Computed values

## dissociative electron capture by gaseous VO$_{2}$F to give VO$_{2}$ + F⁻
CCSD(T)//ωB97X-D3(BJ) results
remark: not checked against measurements; some of this molecule's thresholds have a large triples correction
E$_{th}$ (thermochemical, 0 K): 2.60 eV

## gas-phase electron-impact dissociative ionization W(CO)$_{3}$(NH$_{3}$) + e⁻ → CO⁺ + W(CO)$_{2}$(NH$_{3}$) + 2e⁻
r2SCAN-D4//ωB97X-D3(BJ) results
remark: not checked against measurements
E$_{th}$ (thermochemical, 0 K): 17.05 eV

## gas-phase dissociative electron attachment e⁻ + BeMe → Be + CH3⁻
PBE0-D3(BJ)//ωB97X-D3(BJ) results
remark: not checked against measurements
E$_{th}$ (thermochemical, 0 K): 2.45 eV

## the gas-phase dissociative ionization e⁻ + PtF → Pt⁺ + F + 2 e⁻
B2GP-PLYP-D3(BJ)//ωB97X-D3(BJ) results
remark: not checked against measurements; includes a large, rough spin-orbit shift
E$_{th}$ (thermochemical, 0 K): 12.34 eV